First-principles data

C20H13ClO2S (P-1) / r2SCAN+rVV10 / number of electrons in occupied 3p states per S atom 2.7 / centre of gravity of the occupied S 3p states with respect to the top of the valence band -5.48 eV / number of electrons in occupied 3p states per Cl atom 5.1 / centre of gravity of the occupied Cl 3p states with respect to the top of the valence band -3.56 eV
ZrNbAl6 (P4/mmm) / r²SCAN / number of electrons in occupied 4d states per Zr atom 3.5 / normalized first moment of the occupied Zr 4d projected density of states about E_F -1.93 eV / number of electrons in occupied 4d states per Nb atom 4.7 / normalized first moment of the occupied Nb 4d projected density of states about E_F -2.15 eV / number of electrons in occupied 3p states per Al atom 2.1 / normalized first moment of the occupied Al 3p projected density of states about E_F -3.48 eV
NaLiGeF6 (P312) / r²SCAN / number of electrons in occupied 4s states per Ge atom 0.5 / centre of gravity of the occupied Ge 4s states with respect to the top of the valence band -6.08 eV / number of electrons in occupied 4p states per Ge atom 0.7 / centre of gravity of the occupied Ge 4p states with respect to the top of the valence band -3.39 eV / number of electrons in occupied 2p states per F atom 5.6 / centre of gravity of the occupied F 2p states with respect to the top of the valence band -1.31 eV
Hg3VSe2F6 (C2/m) / r2SCAN+U+rVV10 / number of electrons in occupied 2p states per F atom 5.6 / centre of gravity of the occupied F 2p states with respect to the top of the valence band -4.09 eV
RhTeAt (C2/m) / r2SCAN+rVV10 / number of electrons in occupied 4d states per Rh atom 8.3 / centre of gravity of the occupied Rh 4d states with respect to the top of the valence band -2.59 eV / number of electrons in occupied 5s states per Te atom 1.8 / centre of gravity of the occupied Te 5s states with respect to the top of the valence band -11.68 eV / number of electrons in occupied 5p states per Te atom 4.0 / centre of gravity of the occupied Te 5p states with respect to the top of the valence band -3.42 eV
cesium hexachloroniobate(V) (C2/c) / r2SCAN+rVV10 / number of electrons in occupied 5p states per Cs atom 6.0 / centre of gravity of the occupied Cs 5p states with respect to the top of the valence band -5.73 eV / number of electrons in occupied 4d states per Nb atom 3.4 / number of electrons in occupied 3p states per Cl atom 5.4 / centre of gravity of the occupied Cl 3p states with respect to the top of the valence band -1.43 eV
Mg3Al4 (R-3m) / r²SCAN / number of electrons in occupied 3p states per Al atom 2.7 / normalized first moment of the occupied Al 3p projected density of states about E_F -3.40 eV
PtTeBr2 (P-1) / r2SCAN+rVV10 / number of electrons in occupied 5d states per Pt atom 8.9 / centre of gravity of the occupied Pt 5d states with respect to the top of the valence band -2.83 eV / number of electrons in occupied 5s states per Te atom 1.9 / centre of gravity of the occupied Te 5s states with respect to the top of the valence band -11.22 eV / number of electrons in occupied 5p states per Te atom 3.6 / centre of gravity of the occupied Te 5p states with respect to the top of the valence band -3.82 eV
TlAlO2 (R32) / r²SCAN / number of electrons in occupied 2p states per O atom 5.2 / centre of gravity of the occupied O 2p states with respect to the top of the valence band -2.64 eV
La2PdPt2 (Immm) / r²SCAN / number of electrons in occupied 5d states per Pt atom 9.0 / normalized first moment of the occupied Pt 5d projected density of states about E_F -3.24 eV
Ca2Ni4IrSb3 (P-4m2) / r²SCAN / number of electrons in occupied 3d states per Ni atom 9.0 / normalized first moment of the occupied Ni 3d projected density of states about E_F -2.01 eV / number of electrons in occupied 5d states per Ir atom 8.3 / normalized first moment of the occupied Ir 5d projected density of states about E_F -2.63 eV / number of electrons in occupied 5s states per Sb atom 1.7 / normalized first moment of the occupied Sb 5s projected density of states about E_F -10.30 eV
ordered SrRh2Sn0.5Ge1.5 (P-4m2) / r²SCAN / number of electrons in occupied 4s states per Ge atom 1.5 / normalized first moment of the occupied Ge 4s projected density of states about E_F -9.13 eV / number of electrons in occupied 4p states per Ge atom 2.9 / normalized first moment of the occupied Ge 4p projected density of states about E_F -3.44 eV
Fe5Co4Ge (C2/m) / r²SCAN / number of electrons in occupied 4p states per Ge atom 3.4 / normalized first moment of the occupied Ge 4p projected density of states about E_F -4.78 eV
NaPd4As3 (Imm2) / r²SCAN / number of electrons in occupied 4d states per Pd atom 9.2 / normalized first moment of the occupied Pd 4d projected density of states about E_F -3.44 eV / number of electrons in occupied 4s states per As atom 1.7 / normalized first moment of the occupied As 4s projected density of states about E_F -11.50 eV / number of electrons in occupied 4p states per As atom 3.5 / normalized first moment of the occupied As 4p projected density of states about E_F -3.89 eV
Ba3PtAs4 (Immm) / r2SCAN+rVV10 / number of electrons in occupied 5p states per Ba atom 6.0 / normalized first moment of the occupied Ba 5p projected density of states about E_F -13.86 eV / number of electrons in occupied 5d states per Pt atom 9.0 / normalized first moment of the occupied Pt 5d projected density of states about E_F -3.52 eV / number of electrons in occupied 4s states per As atom 1.7 / normalized first moment of the occupied As 4s projected density of states about E_F -10.89 eV
Ti2(PO4)2(SO4) (Cc) / r²SCAN / number of electrons in occupied 2p states per O atom 4.9 / centre of gravity of the occupied O 2p states with respect to the top of the valence band -3.01 eV
ordered InSe0.25S0.75 (Pmn2_1) / r2SCAN+rVV10 / number of electrons in occupied 5s states per In atom 1.3 / centre of gravity of the occupied In 5s states with respect to the top of the valence band -3.88 eV / number of electrons in occupied 5p states per In atom 1.3 / number of electrons in occupied 4p states per Se atom 4.5 / centre of gravity of the occupied Se 4p states with respect to the top of the valence band -2.66 eV / number of electrons in occupied 3p states per S atom 4.7
zinc aluminum selenide (I-42m) / r²SCAN / number of electrons in occupied 3d states per Zn atom 10 / centre of gravity of the occupied Zn 3d states with respect to the top of the valence band -6.30 eV / number of electrons in occupied 3p states per Al atom 1.6 / number of electrons in occupied 4p states per Se atom 4.7 / centre of gravity of the occupied Se 4p states with respect to the top of the valence band -2.31 eV
C9H6AuClN3PS3 (P-1) / r2SCAN+rVV10 / number of electrons in occupied 2p states per N atom 3.5 / centre of gravity of the occupied N 2p states with respect to the top of the valence band -3.38 eV / number of electrons in occupied 1s states per H atom 0.7 / centre of gravity of the occupied H 1s states with respect to the top of the valence band -6.22 eV / number of electrons in occupied 3p states per S atom 3.7 / centre of gravity of the occupied S 3p states with respect to the top of the valence band -3.32 eV
Sc3Ni4Zn (R-3m) / r²SCAN / number of electrons in occupied 3d states per Sc atom 2.0 / normalized first moment of the occupied Sc 3d projected density of states about E_F -2.25 eV / number of electrons in occupied 3d states per Ni atom 8.9 / normalized first moment of the occupied Ni 3d projected density of states about E_F -2.03 eV / number of electrons in occupied 3d states per Zn atom 10 / normalized first moment of the occupied Zn 3d projected density of states about E_F -7.13 eV
Cu5Si2S7 (C2) / r²SCAN / number of electrons in occupied 3d states per Cu atom 9.7 / normalized first moment of the occupied Cu 3d projected density of states about E_F -2.02 eV / number of electrons in occupied 3p states per Si atom 2.2 / number of electrons in occupied 3p states per S atom 4.8 / normalized first moment of the occupied S 3p projected density of states about E_F -4.28 eV
Ca8Pd2Zn (Cm) / r²SCAN / number of electrons in occupied 4d states per Pd atom 9.7 / normalized first moment of the occupied Pd 4d projected density of states about E_F -3.02 eV / number of electrons in occupied 3d states per Zn atom 10 / normalized first moment of the occupied Zn 3d projected density of states about E_F -7.13 eV
Rb3CeSm3S8 (R-3m) / r2SCAN+rVV10 / number of electrons in occupied 3p states per S atom 4.8 / centre of gravity of the occupied S 3p states with respect to the top of the valence band -1.16 eV
defect chalcopyrite HgGa2Se4 (I-4) / r2SCAN+rVV10 / number of electrons in occupied 5d states per Hg atom 10 / centre of gravity of the occupied Hg 5d states with respect to the top of the valence band -6.34 eV / number of electrons in occupied 4s states per Ga atom 1.0 / centre of gravity of the occupied Ga 4s states with respect to the top of the valence band -7.05 eV / number of electrons in occupied 4p states per Ga atom 1.7 / number of electrons in occupied 4p states per Se atom 4.5
AmTiO3Cl (C2/m) / r²SCAN / number of electrons in occupied 6d states per Am atom 1.2 / centre of gravity of the occupied Am 6d states with respect to the top of the valence band -4.47 eV / number of electrons in occupied 5f states per Am atom 6.2 / centre of gravity of the occupied Am 5f states with respect to the top of the valence band -0.70 eV / number of electrons in occupied 3d states per Ti atom 1.9 / centre of gravity of the occupied Ti 3d states with respect to the top of the valence band -4.75 eV
BaScPd2 (P4/mmm) / r²SCAN / number of electrons in occupied 5p states per Ba atom 5.9 / normalized first moment of the occupied Ba 5p projected density of states about E_F -14.06 eV / number of electrons in occupied 3d states per Sc atom 1.7 / normalized first moment of the occupied Sc 3d projected density of states about E_F -2.49 eV / number of electrons in occupied 4d states per Pd atom 9.5 / normalized first moment of the occupied Pd 4d projected density of states about E_F -3.19 eV
SrEu2V2O8 (R-3m) / r²SCAN / number of electrons in occupied 2p states per O atom 4.8 / centre of gravity of the occupied O 2p states with respect to the top of the valence band -5.35 eV
ZnCr2GeO6 (R3) / r2SCAN+U / number of electrons in occupied 3d states per Zn atom 9.9 / centre of gravity of the occupied Zn 3d states with respect to the top of the valence band -4.98 eV / number of electrons in occupied 3d states per Cr atom 4.1 / centre of gravity of the occupied Cr 3d states with respect to the top of the valence band -2.22 eV / number of electrons in occupied 4s states per Ge atom 0.6 / centre of gravity of the occupied Ge 4s states with respect to the top of the valence band -8.08 eV
2H-LiNbSe2 / r²SCAN / number of electrons in occupied 4d states per Nb atom 4.2 / centre of gravity of the occupied Nb 4d states with respect to the top of the valence band -3.11 eV / number of electrons in occupied 4p states per Se atom 4.6 / centre of gravity of the occupied Se 4p states with respect to the top of the valence band -4.24 eV
Ba3Pd7Ge4 (C2/m) / r²SCAN / number of electrons in occupied 4p states per Ge atom 3.1 / normalized first moment of the occupied Ge 4p projected density of states about E_F -2.96 eV
YSc8 (I4/mmm) / r²SCAN / number of electrons in occupied 4d states per Y atom 2.3 / normalized first moment of the occupied Y 4d projected density of states about E_F -1.07 eV / number of electrons in occupied 3d states per Sc atom 1.8 / normalized first moment of the occupied Sc 3d projected density of states about E_F -0.92 eV
SnAs2Te4 (Cmcm) / r2SCAN+rVV10 / number of electrons in occupied 5s states per Sn atom 1.8 / normalized first moment of the occupied Sn 5s projected density of states about E_F -6.27 eV / number of electrons in occupied 5p states per Sn atom 2.0 / normalized first moment of the occupied Sn 5p projected density of states about E_F -3.42 eV / number of electrons in occupied 4s states per As atom 1.9 / normalized first moment of the occupied As 4s projected density of states about E_F -10.78 eV